Calculated properties

Crystal & Space group & Case & Functional & G₀W₀ mean hole effective mass m$_h$* [m₀] \\
\hline
tetragonal MgAs$_2$O$_4$ & P4$_2$/mbc, no. 135 & start: r²SCAN, carriers: holes & G0W0@r²SCAN, with spin-orbit coupling where it matters, averaged at 300 K, over all directions & 1.86 \\
In3AlP4 & P-43m & - & G0W0@r²SCAN, with spin-orbit coupling where it matters, averaged at 300 K, over all directions & 0.69 \\